Q: What does rev-vdW-DF2 give for the (100) surface of LaPdGe2Si in I4mm (11.1 Å film) (remark: doubtful: it includes the strain energy of another functional's geometry)?
A: The surface energy σ is 1.09 J/m2.

Task: estimate the r2SCAN meta-GGA result for the monoclinic PdAu4In (100) surface in C2/m (8.7 Å slab).
Answer: surface energy σ 1.05 J/m2

Q: What does DFT (PBEsol) give for the (100) surface of In2TeS4 in I4/m (10.9 Å film)?
A: The surface energy σ is 0.28 J/m2.

Task: estimate the SevenNet-0 (machine-learned potential) result for the cubic CoFe (110) surface in Pm-3m (4.0 Å slab).
Answer: surface energy σ 2.04 J/m2